First-principles data

AuKRb₂O (space group P4/mmm, No. 123) was studied in MACE-MPA-0 (machine-learned potential) (remark: doubtful: the cell and its end members may not have kept one structure), where its ΔE_mix vs. Pm3̄m K₃AuO and Pm3̄m Rb₃AuO equals 2.865 meV/atom.